DFT results

r²SCAN+rVV10 run on monoclinic C6H4Cl3N (P21) finished: electron density of states mass = 7.9 m_e, effective density of conduction states at 300 K = 5.6e+20 per cm³, distance to the next conduction band = 0.00 eV, hole mass = 38 m_e, hole density of states mass = 12 m_e, effective density of valence states at 300 K = 1.1e+21 per cm³
r²SCAN+U run on cubic PuNaCs2Cl6 (Fm-3m) finished: mean Bader basin volume (Cs) = 40.7 Å³, mean Bader basin volume (Na) = 8.8 Å³, mean Bader basin volume (Pu) = 19.9 Å³, mean Bader basin volume (Cl) = 35.4 Å³